Computed values

Cu3PdNi2P6 [R-3, no. 148] by HSE06 -> formation energy from the elements -0.15 eV/atom
Ta4CO3 [Pm-3m, no. 221] by r2SCAN -> formation energy from the elements -0.95 eV/atom
Ir3Ga [Cmmm] by r2SCAN -> formation energy from the elements -0.16 eV/atom
In2Cu2NiCo3 [Fmmm, no. 69] by PBEsol -> formation energy from the elements 0.15 eV/atom
InHgCsBr6 [P312, no. 149] by PBEsol -> formation energy from the elements -1.07 eV/atom
Sc3As2S [P-3m1] by LDA -> formation energy from the elements -1.72 eV/atom
TeO2 [Pmc21] by HSE06+D3(BJ) -> formation energy from the elements -0.94 eV/atom; vs observed: TeO2 (P41212): formation enthalpy -322.6 kJ/mol (298 K)
CuNiSb [P4/nmm] by HSE06 -> formation energy from the elements -0.16 eV/atom
Mo2TaZr [Fm-3m, no. 225] by LDA -> formation energy from the elements -0.07 eV/atom
ZrCuIn [P63mc] by LDA -> formation energy from the elements -0.32 eV/atom
B5N3P2 [Imm2] by mBEEF -> formation energy from the elements -0.55 eV/atom
MoW2Ta [Imm2, no. 44] by LDA -> formation energy from the elements -0.10 eV/atom